DFT results

formula & symmetry & case & method & remark & result \\
\hline
BaSrTi$_2$O$_6$ & I4mm & under uniaxial strain of -2% in the [100] direction & GGA-PBEsol & doubtful & hole effective mass m$_h$* harmonically averaged over directions 1.138 mₑ \\
Mn$_2$Ni$_2$N & Cmmm & - & GGA-PBEsol & - & atomic volume 10.2 Å3/atom \\
SnO & - & 2D form & SevenNet-0 (machine-learned potential) & without LO-TO splitting & highest-frequency Γ mode without LO–TO splitting 388 cm-1 \\
Ta$_5$NbC$_2$N$_4$ & Cm & under uniaxial strain of -1.5% in the [001] direction & PET-OMat-S (machine-learned potential) & - & atomic volume 11.7 Å3/atom \\